Simulation summary

formula; symmetry; case; method; remark; result; expt.
CuRh2Mo; No. 47; -; DFT (LDA); doubtful: it includes the strain energy of another functional's geometry; energy of formation -0.11 eV/atom; -
AlAgIrMg; No. 216; -; rev-vdW-DF2; without LO-TO splitting; top optical phonon 307 cm-1; -
K2H2S; C2/c; -; DFT-r2SCAN; -; "lattice constant a 9.245 Å; lattice constant b 5.220 Å; lattice constant c 9.110 Å; density 1.817 g/cm³; mean distance to the nearest neighbour 2.140 Å; β of the conventional cell 111.0 °"; -
Ru2MnTi; No. 123; -; DFT-PBEsol; -; bulk modulus 235 GPa; -
PtSSe; Pmn21; -; M11-L; -; calculated band gap 0.93 eV; -
GaInO3; No. 36; -; MACE-MPA-0+D3(BJ) (machine-learned potential); without LO-TO splitting; top optical phonon 668 cm-1; -
CsNaIn2Si2; P4mm; -; GAM; -; volume 31.4 Å³/atom; -
Ni3Sn-type InTi3; -; -; AM05; -; volume 17.5 Å³/atom; -
ZnHg3S4; No. 121; -; DFT (LDA); -; lowest optical phonon at the zone centre (negative if imaginary) 29.50 cm⁻¹; -
K2CaI4; C2/m; -; DFT-r2SCAN; -; volume 42.5 Å³/atom; -
Ca2KCsSb2; No. 99; -; DFT-HSE06; -; calculated smallest direct gap 2.146 eV; -
gamma-WO3; -; uniaxially strained by +2% along [010]; DFT-r2SCAN; doubtful: the cells may differ in a second way, such as a distortion that only some of them made, so their differences needn't come from the stated change; calculated smallest direct gap 2.242 eV; unstrained WO3 (P21/c): smallest direct gap 3.5 eV (direct optical gap, photoelectrochemical)
Pt2CuIn; I4/mmm; -; AM05; -; volume 15.0 Å³/atom; -
InN; No. 216; biaxially strained by -4.5% in the (110) plane; SevenNet-l3i5 (machine-learned potential); -; lowest optical phonon at the zone centre (negative if imaginary) 443.2 cm⁻¹; -
HfAg2I6; No. 148; -; rVV10; -; volume 35.4 Å³/atom; -
NiIrMo2; No. 123; -; r2SCAN+rVV10; -; calculated band gap 0.00 eV; -
RuLaSr; No. 63; -; MACE-MPA-0 (machine-learned potential); -; volume 32.7 Å³/atom; -
AgCaPO4; No. 82; -; r2SCAN+D3(BJ); -; volume 16.3 Å³/atom; -
Zn2BeMnO4; No. 121; -; SevenNet-l3i5 (machine-learned potential); -; "shear modulus (Hill average) 48.34 GPa; Young's modulus (Hill average) 129.4 GPa; elastic constant C11 184.3 GPa; elastic constant C12 118.6 GPa; elastic constant C13 115.9 GPa; elastic constant C33 145.5 GPa"; -
PdCsCl3; No. 12; -; DFT-PBEsol; without LO-TO splitting; top optical phonon 352 cm-1; -
Mg5SSe4; No. 160; -; r2SCANh; -; calculated smallest direct gap 3.892 eV; -
ZrHfO; No. 156; -; DFT-r2SCAN; -; "resistivity from phonons at 300 K (in the basal plane) 33.95 μΩ cm; resistivity from phonons at 300 K (along c) 14.51 μΩ cm; electron-phonon coupling constant λ 0.348; electrons' mean free path at 300 K 7.943 nm"; -
GaTiSi; No. 63; biaxially strained by +2.4% in the (001) plane; DFT (LDA); -; "density of states within about 0.2 eV of the Fermi level 0.508 states/eV per atom; energy relative to the unstrained cell 11.32 meV/atom; mean in-plane stress, positive in tension 5.231 GPa"; -
CdZnGaAl2; I4mm; -; PBEsol+D3; -; volume 17.9 Å³/atom; -